Simulation summary

- Hf in MER-type silica with 1 Ge: PBE-D4 binding energy Eb of adsorbed H2O 79.6 kJ/mol, density 2.08 g/cm3, PLD 2.5 Å